Simulation summary

trigonal Os2BaO6 in P-31m
functional: r²SCAN
lowest optical phonon at the zone centre (negative if imaginary): 15.22 cm⁻¹